Simulation summary

* a bilayer of GaSe-type GaInSe2 (Se-Ga-In-Se from the bottom) on SnSe2 with its upper layer shifted 7/12 of the cell's long diagonal from AbC CbbC stacking, sites lettered from the bottom, anions in capitals, strained to a common lattice, AbC AccA is at 1/3: r2SCAN+rVV10 (remark: not checked against measurements) energy relative to AbC AccA stacking 13.40 meV per unit cell, interlayer spacing d (between the facing atomic planes) 3.273 Å, potential step (top vacuum minus bottom vacuum) -252.2 mV
* a bilayer of GaSe-type GaInS2 (S-Ga-In-S from the bottom) on SnSe2 with its upper layer shifted 7/12 of the cell's long diagonal from AbC CbbC stacking, sites lettered from the bottom, anions in capitals, strained to a common lattice, AbC AccA is at 1/3: r2SCAN+rVV10 (remark: not checked against measurements) energy relative to AbC AccA stacking 10.55 meV per unit cell, interlayer spacing d (between the facing atomic planes) 3.236 Å, potential step (top vacuum minus bottom vacuum) -344.7 mV
* antiparallel bilayer of GaSe-type InS on ZrSe2 with its upper layer shifted 1/6 of the cell's long diagonal from AbC CbbC stacking, sites lettered from the bottom, anions in capitals, strained to a common lattice, AbC AccA is at 1/3: r2SCAN+rVV10 (remark: not checked against measurements) energy relative to AbC AccA stacking 50.16 meV per unit cell, interlayer spacing d (between the facing atomic planes) 3.435 Å, potential step (top vacuum minus bottom vacuum) 53.2 mV
* a bilayer of GaSe-type Ga2SeTe (Se-Ga-Ga-Te from the bottom) on ZrSe2 in AbC BaaB stacking, sites lettered from the bottom, anions in capitals, strained to a common lattice: optB86b-vdW (remark: not checked against measurements; rough, as the gap is nearly or fully closed; sensitive to the choice of valence shells) energy relative to AbC AccA stacking 13.20 meV per unit cell, interlayer spacing d (between the facing atomic planes) 3.148 Å
* bilayer of GaSe-type GaInS2 (S-In-Ga-S from the bottom) on SnS2 midway between AbC AccA and AbC BaaB stacking, sites lettered from the bottom, anions in capitals, strained to a common lattice: rev-vdW-DF2 (remark: not checked against measurements) energy relative to AbC AccA stacking 19.12 meV per unit cell, interlayer spacing d (between the facing atomic planes) 3.112 Å, potential step (top vacuum minus bottom vacuum) 380.5 mV